DFT results

Ti9N [P6322] / DFT-r2SCAN / atomic volume: 16.0 Å^3/atom